* CdSe (cadmium selenide) [P6_3mc, hexagonal], Co replacing Cd at the I_2 fault, (0001) plane,, charge state 0: r2SCAN meta-GGA magnetic moment of Co at the site nearest the fault plane 2.49 Bohr magnetons, magnetic moment of Co far from the fault 2.50 Bohr magnetons
* RuTi intermetallic [Pm-3m, cubic], cobalt diffusion via vacancies, substitutional on the Ru site, paired with V_Ru: optB86b-vdW on r²SCAN geometries local magnetic moment on Co in the most stable configuration 0.0 Bohr magnetons
* Ti [P6_3/mmc, hexagonal], diffusion of interstitial cobalt: r2SCAN meta-GGA local magnetic moment on Co in the most stable configuration 0.0 Bohr magnetons, defect-induced volume change upon relaxation, lowest-energy state 12.6 Å^3, d_min(Co-Ti) in the lowest-energy configuration 2.03 angstrom
* MoP [P-6m2], Co migration by the vacancy mechanism, on P's site, paired with a vacancy of P: optB86b-vdW on r²SCAN geometries magnetic moment of Co at the transition state 0.87 Bohr magnetons
* Nb [Im-3m, cubic], cobalt diffusion via vacancies, substitutional on the Nb site, paired with V_Nb: PBEsol on r²SCAN geometries local magnetic moment on Co in the most stable configuration 0.0 Bohr magnetons
* Mo [Im-3m], solute Co on the (110) surface, unreconstructed, with the step along [1-11], on the vicinal (5 4 -1) surface with terraces 11.5 Å wide, one Co per 8.1 Å of step, with Co as an adatom on the terrace: DFT (PBEsol) μ(Co) 0.2 Bohr magnetons
* Al3Sc intermetallic [Pm-3m, cubic], Co solute atom at an Al lattice site, coherent TB on (111),: r2SCAN meta-GGA magnetic moment of Co at the site nearest the fault plane 1.41 Bohr magnetons, magnetic moment of Co far from the fault 1.53 Bohr magnetons
* Ir [Fm-3m, cubic], cobalt substitutional: PBEsol on r²SCAN geometries μ(Co) 0.31 Bohr magnetons
* Cu [Fm-3m], Co on Cu's site at the extrinsic stacking fault on (111): r2SCAN meta-GGA magnetic moment of Co at the site nearest the fault plane 1.85 Bohr magnetons, magnetic moment of Co far from the fault 1.83 Bohr magnetons
* Ru [P6_3/mmc, hexagonal], cobalt substitutional: RPBE on r²SCAN geometries μ(Co) 0.54 Bohr magnetons
* ZnO (zinc oxide) [P6_3mc, hexagonal], Co replacing Zn at the I_2 fault, (0001) plane,, charge state 0: r2SCAN meta-GGA magnetic moment of Co at the site nearest the fault plane 2.60 Bohr magnetons, magnetic moment of Co far from the fault 2.61 Bohr magnetons
* Ti2N [P42/mnm], Co migration by the interstitial mechanism: r2SCAN meta-GGA local magnetic moment on Co in the most stable configuration 0.0 Bohr magnetons, defect-induced volume change upon relaxation, lowest-energy state 9.3 Å^3, d_min(Co-Ti) in the lowest-energy configuration 2.15 angstrom, d_min(Co-N) in the lowest-energy configuration 2.60 angstrom